Computed values

Q: What does optB88-vdW give for Sr2AsPF2 [Pm] (remark: doubtful: it includes the strain energy of another functional's geometry)?
A: The energy of mixing from SrAsF and SrPF in the Cmcm structure is 10.74 meV/atom.